Formula, Space group, System, Functional, Remark, Heat of formation [eV per atom], expt.
BiGa2I, #156, -, r2SCAN, doubtful: it includes the strain energy of another functional's geometry, -0.04, -
AlN2W, #164, -, PBEsol, -, -0.78, -
Au2CGeO, #38, -, PBE+D3(BJ), doubtful: it includes the strain energy of another functional's geometry, 0.45, -
ordered CdS0.875Se0.125, #156, -, PET-OMat-S (machine-learned potential), -, -0.64, -
MoTiS2Se2, P3m1, -, rev-vdW-DF2, -, -0.95, -
ordered Hg0.5Zn0.5S0.75Se0.25, #156, -, PBEsol, -, -0.44, -
ordered In0.5Al1.5O3, #148, -, PBE, -, -2.54, -
ordered Mo0.5W0.5Se2, #187, -, PBE+D3(BJ), -, -0.62, -
cubic Br3PbRb, -, -, PET-OMat-S (machine-learned potential), -, -1.38, -
W2Se3Te, Pmn21, -, MACE-MPA-0 (machine-learned potential), doubtful: it includes the strain energy of another functional's geometry, -0.41, -
Al4Pt3, #12, -, r2SCAN, doubtful: it includes the strain energy of another functional's geometry, -0.91, -
AlCo, #194, spins ferromagnetic, LDA, -, -0.27, "AlCo (ξ): formation enthalpy = -110 kJ/mol, or -0.572 eV/atom"
ordered NbSe1.25Te0.75, #156, -, PBE+D3(BJ), -, -0.69, -
InAlPAs, Pmm2, -, PBEsol+D3(BJ), doubtful: it includes the strain energy of another functional's geometry, -0.28, -
CN2Ti2W, #44, -, PBE, -, -1.16, -
HfNbSi4, #38, -, PW91, doubtful: it includes the strain energy of another functional's geometry, -0.43, -
ordered Sn0.2Ge0.8S0.2Te0.8, #160, -, r2SCAN+rVV10, doubtful: it includes the strain energy of another functional's geometry, -0.13, -
ordered Al0.2Ga0.8As, #82, -, r2SCAN, -, -0.49, -
Ag2CoCu, #160, -, PBE, -, 0.24, -
ordered NiBiS1.5Se1.5, #146, -, r2SCAN, doubtful: it includes the strain energy of another functional's geometry, -0.25, -
TaV4Si3, I4/mcm, -, PBEsol, -, -0.54, -
Cd3HgTe6Zn2, #156, -, PBE, -, -0.39, -
ordered Mg0.5Cd0.25Zn0.25Se, #156, -, PBEsol, -, -0.90, -
InGa2AlSb4, Pmm2, -, SevenNet-0 (machine-learned potential), -, -0.14, -